With MACE-MPA-0 (machine-learned potential), we obtain for the point defect P_Se in ordered Mg₀.₅Hg₀.₅Se₀.₅Te₀.₅ (R3m, no. 160) (1/7 substitution) a substitution energy of 1.53 eV.
Calculations on TiNbSi₄ (F222, no. 22) with DFT-PBEsol (remark: doubtful: it includes the strain energy of another functional's geometry) yield a formation energy of -0.67 eV per atom.
Calculations on the point defect Se_Sb in ordered InP₀.₅Sb₀.₅ (R3m, no. 160) (1/7 substitution) with MACE-MPA-0 (machine-learned potential) yield a substitution energy of -0.75 eV.
Calculations on CuAg₃Br₄ (P-43m, no. 215) with GFN1-xTB (tight binding) yield a hole mass (harmonic mean over directions) of 2.564 m_e, a shear modulus (Hill average) of 6.48 GPa, a Young's modulus (Hill average) of 18.47 GPa, a highest zone-centre vibration of the computed cell of 175.0 cm⁻¹, an energy of mixing from AgBr and CuBr in the F-43m structure of -13.45 meV/atom and a Poisson's ratio (Hill average) of 0.425.
With DFT-PBEsol, we obtain for a (111) film of Rh (thickness of about 11 Å, with substitution of the outermost Rh by Cu) a computed band gap of 0.00 eV.
Calculations on HfNi₂Si₂ (1 0 0) (I4/mmm, no. 139) (5.6 Å thin film) with DFT-PBEsol yield a mean distance to the nearest neighbour of 2.327 Å, a distance between the film's outermost nuclei of 4.173 Å and a shortest distance between two atoms of 2.179 Å.
Calculations on BaAg₂S₂ (11-20) (P-3m1, no. 164) (6.5 Å thin film) with MACE-MPA-0 (machine-learned potential) yield a surface energy of 0.40 J/m².
Calculations on Zn substituting for Co in CoP3 (Im-3) (25% Zn) with DFT-PBE (remark: doubtful) yield a density of states within about 0.4 eV of the Fermi level of 0.244 states/eV per atom.